Simulation summary

According to HSE06 hybrid DFT, ordered Hf0.25Ti0.75O2 (Immm) has a theoretical energy band gap of 3.48 eV.
At the DFT (PBE) level, defect chalcopyrite CdIn2Te4 (I-4) (+1.6% uniaxial strain along [001], other dimensions held) shows a theoretical smallest valence-to-conduction band gap at the same k-point of 0.762 eV. When unstrained CdIn2Te4 (I-4) is measured, the smallest direct gap is 1.25 eV (293 K, unpolarized, optical absorption).